First-principles data

compound  space group  functional  result
monoclinic titanium vanadium aluminum carbide Ti₂V₄Al₃C₃  C2/c, No. 15  r2SCAN  2p orbital population per C atom (occupied states) 3.3; carbon 2p band centre (filled states only, Fermi level at zero) -4.25 eV
monoclinic BaGeMgSe₄  P2₁/m, No. 11  r2SCAN+rVV10  5p orbital population per Ba atom (occupied states) 6.0; Ba 5p-band center vs. VBM (occupied states) -13.14 eV; 4s orbital population per Ge atom (occupied states) 1.3; Ge 4s-band center vs. VBM (occupied states) -9.90 eV; 4p orbital population per Ge atom (occupied states) 2.3; 4p orbital population per Se atom (occupied states) 4.9
Sr2Pt6Ge3  P-62m  r2SCAN  5d orbital population per Pt atom (occupied states) 9.1; platinum 5d band centre (filled states only, Fermi level at zero) -3.16 eV; 4s orbital population per Ge atom (occupied states) 1.5; germanium 4s band centre (filled states only, Fermi level at zero) -9.24 eV; 4p orbital population per Ge atom (occupied states) 2.9; germanium 4p band centre (filled states only, Fermi level at zero) -3.87 eV
monoclinic strontium nickel molybdenum oxide Sr₂NiMoO₆  P2₁/c, No. 14  r2SCAN+U  3d orbital population per Ni atom (occupied states) 8.2; Ni 3d-band center vs. VBM (occupied states) -2.39 eV; 4d orbital population per Mo atom (occupied states) 3.3; Mo 4d-band center vs. VBM (occupied states) -4.41 eV; 2p orbital population per O atom (occupied states) 5.1; O 2p-band center vs. VBM (occupied states) -2.33 eV
orthorhombic F₃OTa  Cmcm, No. 63  r2SCAN+rVV10  5d orbital population per Ta atom (occupied states) 2.1; Ta 5d-band center vs. VBM (occupied states) -3.63 eV; 2p orbital population per O atom (occupied states) 4.8; O 2p-band center vs. VBM (occupied states) -1.99 eV; 2p orbital population per F atom (occupied states) 5.5; F 2p-band center vs. VBM (occupied states) -2.53 eV
orthorhombic hafnium telluride HfTe  Pnma, No. 62  r2SCAN  5d orbital population per Hf atom (occupied states) 3.2; hafnium 5d band centre (filled states only, Fermi level at zero) -2.72 eV; 5s orbital population per Te atom (occupied states) 1.6; tellurium 5s band centre (filled states only, Fermi level at zero) -12.83 eV; 5p orbital population per Te atom (occupied states) 4.3; tellurium 5p band centre (filled states only, Fermi level at zero) -4.59 eV
hexagonal C₂GaPTa₄  P6̄m2, No. 187  r2SCAN  5d orbital population per Ta atom (occupied states) 3.9; tantalum 5d band centre (filled states only, Fermi level at zero) -4.02 eV; 4s orbital population per Ga atom (occupied states) 1.2; gallium 4s band centre (filled states only, Fermi level at zero) -6.89 eV; 4p orbital population per Ga atom (occupied states) 2.2; gallium 4p band centre (filled states only, Fermi level at zero) -3.34 eV
orthorhombic La-Pd-Zn-In compound LaPdZn₂In  Imm2, No. 44  r2SCAN  5d orbital population per La atom (occupied states) 2.2; lanthanum 5d band centre (filled states only, Fermi level at zero) -2.14 eV; 4f orbital population per La atom (occupied states) 0.2; lanthanum 4f band centre (filled states only, Fermi level at zero) -1.54 eV; 4d orbital population per Pd atom (occupied states) 9.4; palladium 4d band centre (filled states only, Fermi level at zero) -3.20 eV
triclinic KC₃O₅N₄H  P1̄, No. 2  r2SCAN  2p orbital population per N atom (occupied states) 2.7; N 2p-band center vs. VBM (occupied states) -4.99 eV; 1s orbital population per H atom (occupied states) 0.7; H 1s-band center vs. VBM (occupied states) -7.23 eV
monoclinic potassium manganese zirconium telluride K₂MnZr₂Te₆  C2/m, No. 12  r2SCAN+rVV10  3p orbital population per K atom (occupied states) 6.0; K 3p-band center vs. VBM (occupied states) -14.43 eV; 3d orbital population per Mn atom (occupied states) 5.4; Mn 3d-band center vs. VBM (occupied states) -3.21 eV; 4d orbital population per Zr atom (occupied states) 2.7; 5s orbital population per Te atom (occupied states) 1.8
hexagonal Mg-Ir-Ga compound Mg₂IrGa  P6₃/mmc, No. 194  r2SCAN  5d orbital population per Ir atom (occupied states) 8.5; iridium 5d band centre (filled states only, Fermi level at zero) -2.61 eV; 4s orbital population per Ga atom (occupied states) 1.4; gallium 4s band centre (filled states only, Fermi level at zero) -6.84 eV; 4p orbital population per Ga atom (occupied states) 2.8; gallium 4p band centre (filled states only, Fermi level at zero) -3.26 eV
orthorhombic zirconium platinum silicide Zr₂Pt₃Si₄  Cmce, No. 64  r2SCAN  4d orbital population per Zr atom (occupied states) 3.3; zirconium 4d band centre (filled states only, Fermi level at zero) -2.85 eV; 5d orbital population per Pt atom (occupied states) 8.9; platinum 5d band centre (filled states only, Fermi level at zero) -5.19 eV; 3p orbital population per Si atom (occupied states) 2.9; silicon 3p band centre (filled states only, Fermi level at zero) -4.89 eV
monoclinic CsO₁₂P₃Th₂  C2/c, No. 15  r2SCAN  3p orbital population per P atom (occupied states) 1.0; P 3p-band center vs. VBM (occupied states) -4.88 eV; 2p orbital population per O atom (occupied states) 4.9; O 2p-band center vs. VBM (occupied states) -2.54 eV
C18H18SiSn  P-1  r2SCAN+rVV10  2p orbital population per C atom (occupied states) 3.2; C 2p-band center vs. VBM (occupied states) -4.21 eV; 1s orbital population per H atom (occupied states) 0.8; H 1s-band center vs. VBM (occupied states) -4.68 eV
trigonal La-Ga-Sn compound LaGaSn  P3m1, No. 156  r2SCAN  5d orbital population per La atom (occupied states) 2.2; lanthanum 5d band centre (filled states only, Fermi level at zero) -2.39 eV; 4f orbital population per La atom (occupied states) 0.2; lanthanum 4f band centre (filled states only, Fermi level at zero) -1.68 eV; 4s orbital population per Ga atom (occupied states) 1.1; gallium 4s band centre (filled states only, Fermi level at zero) -6.77 eV
PaO(OH)Se  P21/m  r2SCAN  1s orbital population per H atom (occupied states) 0.3; H 1s-band center vs. VBM (occupied states) -8.10 eV; 4p orbital population per Se atom (occupied states) 4.3; Se 4p-band center vs. VBM (occupied states) -2.35 eV